DFT results

[HSE06 hybrid DFT] N on Si's site with added H near the interface of pseudomorphic Si0.75Ge0.25 on Si(001), 7.9 Å into the Si0.75Ge0.25 from interface 1 (remark: one site in one model; this method missed its lab check): Fermi-contact term A_iso for Ge-73, atom of highest spin density, q = +1 = -26.2 MHz
[HSE06 hybrid DFT] phosphorus substituting for germanium with added hydrogen close to the interface between GeO2 and Ge(001), 3.6 Å deep in Ge, measured from interface 1 (remark: one site in one model; the passivant doesn't stay bonded at the defect; this method missed its lab check): Fermi-contact term A_iso for Ge-73, atom of highest spin density, q = -1 = -316.8 MHz
[HSE06 hybrid DFT] interstitial hydrogen near the interface between HfO2 and Ge(001), 0.2 Å into the Ge from interface 1, the upper (001) face of Ge against HfO2, bonded to 1 O at charge +1, bonded to 1 O at charge -1 (remark: one site in one model; its rebonding leaves an atom further out short of a bond; this method missed its lab check): Fermi-contact term A_iso for Ge-73, atom of highest spin density, q = 0 = -210.1 MHz